- gas-phase formation of Rh(CH₂CHCH₂)₂(SiCl₃) and CH₃CHCH₂ from Rh(CH₂CHCH₂)₃ and SiHCl₃ by silylation: transition-state theory with Eckart tunneling on r2SCAN-D4//ωB97X-D3(BJ) (remark: not checked against measurements) log10 k_HPL at 100 °C (k in cm³/molecule/s) -18.9, log10 k_HPL at 200 °C (k in cm³/molecule/s) -18.2, log10 k_HPL at 300 °C (k in cm³/molecule/s) -17.7, log10 k_HPL at 400 °C (k in cm³/molecule/s) -17.3
- monoclinic HfO₂ (P2₁/c), oxygen-site tellurium, charge-state-specific ground-state geometry: hybrid DFT (HSE06) (remark: the supercell may bias an open shell's anisotropy; not checked against measurements) change in charged-state formation energy at EF = VBM, q = -1, hydrostatic ΔV/V = -1.5% 300 meV, change in charged-state formation energy at EF = VBM, q = -1, hydrostatic ΔV/V = +1.5% -309 meV, change in defect formation energy at -2% biaxial strain in the (001) plane for charge state -1, with the Fermi level at the VBM 1051 meV, change in defect formation energy at +2% biaxial strain in the (001) plane for charge state -1, with the Fermi level at the VBM -974 meV, ΔE^f (q = -1, EF = Ev, σ ∥ [100], ε = -1%) 125 meV, ΔE^f (q = -1, EF = Ev, σ ∥ [100], ε = +1%) -141 meV
- monoclinic HfO₂(010) film with W(110) top and bottom electrodes and 5.6 × 10¹⁴ cm⁻² of extra oxygen, Hf atom (bonded to 5 O at 2.02 to 2.13 Å and 1 N at 2.13 Å; bonded to the added N; 2.9 Å into the monoclinic HfO2(010) from the electrode's outer plane) at N on O's site (1.7 Å into the monoclinic HfO2(010) from the electrode's outer plane) in a stack: DFT (r2SCAN) (remark: one small model of the interface) ground-state atoms-in-molecules (AIM) charge on Hf 2.65 e, on-site electron population difference, core-hole state minus ground state, in bands within ~1 eV of EF 0.36
- amorphous InGaZnO4 of low density (5.24 g/cm³), Zn atom (neighbours O at 1.84, 1.86, 2.07 and 2.13 Å; nearest metal Zn at 3.13 Å; 2.41 Å from the defect) at interstitial H (charge +1; as a hydroxyl; nearest metals Zn at 2.4 Å, Zn at 2.5 Å, In at 2.7 Å, Ga at 3.5 Å and In at 3.6 Å): LAK on r2SCAN geometries (remark: such values missed their lab check; a learned potential made the glass) C_Q(⁶⁷Zn) -34.1 MHz, EFG tensor asymmetry 0.43